DFT results

* orthorhombic perovskite bismuth indate in Pna21, no. 33, (001)-plane biaxial strain: +2.4%: PBEsol (remark: without LO-TO splitting) highest phonon wavenumber at q = 0 (without LO–TO splitting) 551 cm-1